crystal, symmetry, case, method, result
Sc2Ga3, Immm, +1.5% biaxial strain in the (100) plane, r2SCAN, longest distance from Ga to its first shell of neighbours 2.541 Å; strain normal to the (100) plane -1.008 %
GaScYN3, Imm2, -, r2SCAN, longest distance from Ga to its first shell of neighbours 2.348 Å
Ga2In2Au7, C2/m, -1.5% biaxial strain parallel to (001), PBEsol, longest distance from Ga to its first shell of neighbours 2.706 Å; strain normal to the (001) plane 2.518 %
ordered Ga0.5Al0.5P0.5As0.5, Pmm2, -, PBEsol, longest distance from Ga to its first shell of neighbours 2.437 Å